DFT results

r²SCAN+rVV10 shifted to the HSE06 gap run on BaSrOSe (Pca21) finished: E_onset (direct absorption, α = 1/μm) = 3.46 eV, calculated absorption onset energy minus bandgap = 0.28 eV, E_onset (direct absorption, α = 10/μm) = 4.01 eV, direct absorption coefficient at 589 nm = 0.00 per μm, theoretical maximum power conversion efficiency of a 0.5 μm thick solar cell from direct absorption = 1.9 %
r2SCAN run on Ca3PtAl3Si2 (P-62m) finished: EFG V_zz (Ca) = -0.51 ×10²¹ V/m², quadrupole asymmetry parameter for calcium = 0.95, absolute value of the nuclear quadrupole coupling constant of calcium = 0.504 MHz, frequency of the uppermost Ca NQR line = 0.098 MHz, EFG V_zz (Al) = -1.82 ×10²¹ V/m², quadrupole asymmetry parameter for aluminum = 0.50
r2SCAN run on Ac2MgGa7 (P-4m2) finished: plasma frequency ω_p = 4.16 eV, RMS Fermi velocity = 7.31 ×10⁵ m/s, figure of merit ρ_0λ = 22.9 ×10⁻¹⁶ Ω m², plasma frequency along the direction where it is lowest = 2.61 eV, ω_p,max = 4.75 eV, ρ_0λ along the best axis = 18.5 ×10⁻¹⁶ Ω m²
r2SCAN run on Ti2PdSn (I4/mmm) finished: average interband ε₂ between 800 and 2500 nm = 24
r²SCAN+rVV10 run on La4SnPSe2 (P2/m), 119Sn nuclear gamma resonance (NGR) spectrum finished: chemical isomer shift of tin relative to SnO2 or CaSnO3 = 2.02 mm/s, Sn Mössbauer ΔE_Q = 0.08 mm/s, EFG V_zz (Sn) = -1.00 ×10²¹ V/m², quadrupole asymmetry parameter for tin = 0.29
r2SCAN run on TiTcRuSb (F-43m) finished: closest Tc–Sb contact distance = 2.71 angstrom, closest Ti–Ru contact distance = 2.71 angstrom, closest Ti–Tc contact distance = 2.71 angstrom
r2SCAN run on CsTmO2 (R-3m) finished: atomic volume = 17.8 A^3/atom
r²SCAN+U run on CoPO4 (Pc) finished: total magnetic moment per atom = 0.00 μB per atom
HSE06 run on Rb2PbW3O12 (R-3m) finished: calculated band gap = 3.83 eV
r²SCAN + spin-orbit coupling run on KThReN4 (P21/m) finished: hole-band spin splitting = 0.00 meV, valence-band spin-splitting coefficient α = 0.00 eV Å, CB spin splitting = 0.00 meV, coefficient α of the linear-in-k spin splitting in the conduction band = 0.00 eV Å
r2SCAN run on LaCu3Zn2 (Cmcm) finished: absorptive part of the interband relative permittivity at 3 eV = 11, absorptive part of the interband relative permittivity at 5 eV = 6.5
r2SCAN run on Mg3Pt12Bi (P4/mmm) finished: absorptive part of the interband relative permittivity at 0.5 eV = 66, absorptive part of the interband relative permittivity at 0.75 eV = 35, absorptive part of the interband relative permittivity at 1 eV = 34, absorptive part of the interband relative permittivity at 1.25 eV = 39, absorptive part of the interband relative permittivity at 1.5 eV = 44, absorptive part of the interband relative permittivity at 2 eV = 32